MgScGaS4 (Pnma) | r2SCAN | distance to the next valence band: 0.00 eV
Sr2NiPdAs4 (Amm2) | r2SCAN | theoretical band gap: 0.0 eV
monoclinic SnIr2Mg2 (C2/c, #15) | r2SCAN | mean Bader basin volume (Mg): 6.2 Å³ | mean Bader basin volume (Ir): 29.9 Å³ | mean Bader basin volume (Sn): 21.8 Å³
Ba3CrTi2O9 (C2/m) | r2SCAN+U | gap slope with pressure: -4.2 meV/GPa | theoretical gap slope with log volume: 0.73 eV | theoretical least direct gap slope with log volume: 0.73 eV | log moment slope with log volume: 0.63 | hydrostatic bulk modulus: 174 GPa
monoclinic ordered MgIn0.5Ga1.5 (C2/c, #15) | r2SCAN | interband ε2 (0.5 eV): 211 | interband ε2 (0.75 eV): 146 | interband ε2 (1 eV): 100 | interband ε2 (1.25 eV): 65 | interband ε2 (1.5 eV): 41 | interband ε2 (2 eV): 21
hexagonal In4Ir2Sc3 (P-6, #174) | r2SCAN | resistivity times mean free path along worst axis: 64.6 ×10⁻¹⁶ Ω m² | spin polarisation of current: 15 %
tetragonal Zn7Ir2Ba3 (I4/mmm, #139) | r2SCAN | resistivity times mean free path along worst axis: 62.1 ×10⁻¹⁶ Ω m²
MgZn2-type Ni2U | r2SCAN | unscreened plasma energy of free electrons: 1.42 eV | lowest plasmon: 15.25 eV | plasmonic quality −ε1/ε2 at 633 nm: 0.03 | sunlight absorbed by an opaque piece: 35 % | daylight through a 10 nm film: 13 % | mean interband ε2 from 800 to 2500 nm: 67
tetragonal MnCuSr2O3S (P4/nmm, #129) | r2SCAN | resistivity times mean free path along worst axis: 317 ×10⁻¹⁶ Ω m² | spin polarisation of current: 97 %
K3Ra2UO6 (C2/m) | r2SCAN+U | mean Bader basin volume (K): 21.0 Å³ | mean Bader basin volume (Ra): 28.9 Å³ | mean Bader basin volume (U): 15.8 Å³ | mean Bader basin volume (O): 17.7 Å³
CeHf2N4 (Cmcm) | r2SCAN | mean Bader basin volume (Ce): 15.6 Å³ | mean Bader basin volume (Hf): 10.5 Å³ | mean Bader basin volume (N): 13.4 Å³
triclinic ZnRb4Si2O7 (P-1, #2) | r2SCAN + spin-orbit coupling | r2SCAN gap with the coupling: 3.14 eV